We ran DD-PBE0 on interstitial O in amorphous InGaZnO4 of low density (4.75 g/cm³) (mean over sites) (remark: a learned potential made the glass; not checked against measurements; a lower hop is often missed) and found that its lowest single-hop barrier (charge -2, the spare oxide ion moves on) is 0.75 eV.